With DD-r²SCANH, we obtain for Ga4InPAs4 (space group R3m) (at 2 GPa) a calculated band gap of 1.1 eV.
Calculations on Lu2Sn2O7 (space group C2/m) with r²SCAN yield a density of 6.820 g/cm³, a mean distance to the nearest neighbour of 1.992 Å, a lattice constant a of 6.743 Å, a lattice constant b of 9.495 Å, a lattice constant c of 5.424 Å and a β of the conventional cell of 101.3 °.
With GGA-PBEsol, we obtain for TaRb2F4 (space group Fmmm) (remark: doubtful: the cells may differ in a second way, such as a distortion that only some of them made, so their differences needn't come from the stated change) a highest zone-centre vibration of the computed cell of 449.2 cm⁻¹.
With PET-OMAD-S (machine-learned potential), we obtain for KMgTeI (space group P3m1) a shear modulus (Hill average) of 7.41 GPa, a Young's modulus (Hill average) of 19.87 GPa, an elastic constant C11 of 34.85 GPa, an elastic constant C12 of 13.78 GPa, an elastic constant C13 of 13.47 GPa and an elastic constant C33 of 37.32 GPa.
Calculations on GaAuNiSr (space group R3m) with AM05 yield a calculated band gap of 0.0 eV.
Calculations on WLuMgCaO6 (space group Cm) (with the lattice vectors of CaMgScWO6) with r²SCAN+D3(BJ) yield a density of states within about 0.2 eV of the Fermi level of 0.462 states/eV per atom.
Calculations on Bi2Al3SbO6 (space group C2/m) with HISS yield a bulk modulus of 167 GPa.
Calculations on Al2Ga2PAsSb2 (space group Amm2) with HSE03 yield a volume of 25 Å³ per atom.